Simulation summary

## argutite (GeO2), substitutional Zn on the Ge site, charge +1, spin 3/2, about C2h symmetry, nucleus: O with 3 Ge at 1.89 to 1.90 Å, 2.62 Å from the atom with the most spin, mean of 4 alike
r2SCAN on HSE06 geometries results
electric quadrupole interaction constant eQV_zz/h of O-17: 7.04 MHz
site spin magnetisation (Voronoi-cell integration): 0.047 electrons

## zircon-type ZrSiO4, substitutional Y on the Zr site, charge 0, spin 1/2, about C1 symmetry, nucleus: O with 1 Si at 1.60 Å, 1 Zr at 2.16 Å and 1 Y at 2.37 Å, 2.46 Å from the atom with the most spin
r2SCAN on HSE06 geometries results
remark: the defect's images may have set the spin's place
electric quadrupole interaction constant eQV_zz/h of O-17: 3.42 MHz
site spin magnetisation (Voronoi-cell integration): 0.084 electrons

## monoclinic HfO2 (P21/c), S on O's site next to W on Hf's site, charge +1, spin 1/2, on the O site with 4 Hf at a mean 2.20 Å, about C1 symmetry, nucleus: O with 1 W at 1.95 Å and 2 Hf at 2.10 Å, 1.95 Å from the atom with the most spin
DD-PBE0 on HSE06 geometries results
remark: the sign means little, as η is near 1
electric quadrupole interaction constant eQV_zz/h of O-17: -2.02 MHz

## rutile TiO2 (P42/mnm), Co on Ti's site, charge +2, spin 3/2, about Cs symmetry, nucleus: O with 1 Co at 1.83 Å and 2 Ti at 2.17 to 2.20 Å, with the most spin, mean of 2 alike
r2SCAN on HSE06 geometries results
remark: a lower, rearranged state exists
electric quadrupole interaction constant eQV_zz/h of O-17: -7.05 MHz
site spin magnetisation (Voronoi-cell integration): 0.636 electrons

## monoclinic ZrO2 (P21/c), pair made of substitutional Hf on the Zr site and substitutional Ga on the Zr site, charge 0, spin 1/2, about C1 symmetry, nucleus: O with 3 Zr at 2.05 to 2.21 Å, 2.72 Å from the atom with the most spin
HSE06 results
remark: a lower, rearranged state exists; the sign means little, as η is near 1
electric quadrupole interaction constant eQV_zz/h of O-17: -1.20 MHz
electric field gradient asymmetry parameter: 0.97

## α-Al2O3, substitutional Os on the Al site, charge +1, spin 1, about C1 symmetry, nucleus: O with 3 Al at 1.87 to 2.04 Å and 1 Os at 1.94 Å, 1.94 Å from the atom with the most spin
PBEsol on HSE06 geometries results
remark: not fully relaxed; the sign means little, as η is near 1
electric quadrupole interaction constant eQV_zz/h of O-17: -2.96 MHz

## hafnon (HfSiO4), substitutional Zn on the Hf site, charge -1, spin 1/2, about Cs symmetry, nucleus: O with 1 Si at 1.57 Å and 1 Hf at 2.09 Å, 2.54 Å from the atom with the most spin
PBEsol on HSE06 geometries results
remark: this charge is never the stable one; the sign means little, as η is near 1
electric quadrupole interaction constant eQV_zz/h of O-17: 3.28 MHz

## wurtzite ZnO (P63mc), pair made of substitutional S on the O site and substitutional Cu on the Zn site, charge +2, spin 1/2, about C1 symmetry, nucleus: O with 1 S at 1.65 Å and 2 Zn at 2.06 to 2.07 Å, 2.7 Å from the atom with the most spin
r2SCAN on HSE06 geometries results
electric quadrupole interaction constant eQV_zz/h of O-17: -11.7 MHz
site spin magnetisation (Voronoi-cell integration): 0.030 electrons

## quartz (SiO2) (P3221), pair made of interstitial K and substitutional C on the O site, charge +1, spin 1, about C1 symmetry, nucleus: O with 2 Si at 1.62 to 1.63 Å and 1 K at 3.21 Å, 2.74 Å from the atom with the most spin
r2SCAN on HSE06 geometries results
electric quadrupole interaction constant eQV_zz/h of O-17: -5.00 MHz
site spin magnetisation (Voronoi-cell integration): 0.030 electrons

## cubic Y2O3, substitutional Ca on the Y site, charge 0, spin 1/2, on the Y site with 6 O at a mean 2.28 Å, about C1 symmetry, nucleus: O with 3 Y at 2.24 to 2.28 Å and 1 Ca at 2.37 Å, 2.96 Å from the atom with the most spin
r2SCAN on HSE06 geometries results
remark: a lower, rearranged state exists
electric quadrupole interaction constant eQV_zz/h of O-17: 1.08 MHz
site spin magnetisation (Voronoi-cell integration): 0.043 electrons

## rutile SnO2 (P42/mnm), Ag on Sn's site, charge -1, spin 1, about D2h symmetry, nucleus: O with 3 Sn at 2.04 to 2.08 Å, 4.69 Å from the atom with the most spin, mean of 2 alike
r2SCAN on HSE06 geometries results
electric quadrupole interaction constant eQV_zz/h of O-17: 6.26 MHz
site spin magnetisation (Voronoi-cell integration): 0.018 electrons

## beta-Ga2O3, pair made of an O monovacancy and substitutional Ca on the Ga site, charge +2, spin 1/2, on the Ga site with 4 O at a mean 1.84 Å and the O site with 3 Ga at a mean 1.91 Å, about C1 symmetry, nucleus: O with 2 Ga at 1.90 to 2.06 Å and 1 Ca at 2.34 Å, with the most spin
r2SCAN on HSE06 geometries results
electric quadrupole interaction constant eQV_zz/h of O-17: -10.6 MHz
site spin magnetisation (Voronoi-cell integration): 0.737 electrons

## MgO (Fm-3m), pair made of an O monovacancy and substitutional N on the O site, charge +2, spin 1/2, about C2 symmetry, nucleus: O with 6 Mg at 2.06 to 2.18 Å, 2.89 Å from the atom with the most spin, mean of 2 alike
r2SCAN on HSE06 geometries results
electric quadrupole interaction constant eQV_zz/h of O-17: -0.71 MHz
site spin magnetisation (Voronoi-cell integration): 0.028 electrons

## bixbyite In2O3 (Ia-3), pair made of substitutional Sn on the In site and substitutional C on the O site, charge 0, spin 1/2, on the In site with 6 O at a mean 2.18 Å, about C1 symmetry, nucleus: O with 4 In at 2.16 to 2.21 Å, 2.91 Å from the atom with the most spin
r2SCAN on HSE06 geometries results
electric quadrupole interaction constant eQV_zz/h of O-17: 1.00 MHz
site spin magnetisation (Voronoi-cell integration): 0.048 electrons

## HfZrO4 (Pc), Ti on Hf's site next to interstitial H, polar orthorhombic phase, Hf and Zr in alternate (001) planes, charge -3, spin 1, about C1 symmetry, nucleus: O with 2 Zr at 2.05 to 2.33 Å, 1 H at 2.15 Å, 1 Hf at 2.17 Å and 1 Ti at 2.26 Å, 2.26 Å from the atom with the most spin
r2SCAN on HSE06 geometries results
electric quadrupole interaction constant eQV_zz/h of O-17: 0.70 MHz
site spin magnetisation (Voronoi-cell integration): 0.025 electrons

## hexagonal La2O3 (P-3m1), interstitial O next to interstitial O, charge -1, spin 1/2, about C1 symmetry, nucleus: O with 4 La at 2.34 to 2.42 Å and 1 O at 2.49 Å, 2.49 Å from the atom with the most spin
r2SCAN on HSE06 geometries results
remark: this charge is never the stable one
electric quadrupole interaction constant eQV_zz/h of O-17: -0.66 MHz
site spin magnetisation (Voronoi-cell integration): 0.106 electrons